1. SrMg2S3 [P-3m1, No. 164]: GGA-PBEsol formation energy -1.66 eV/atom
2. ordered Mg0.4Cd0.4Hg0.2S [Imm2, No. 44]: MACE-MPA-0 (machine-learned potential) formation energy -0.85 eV/atom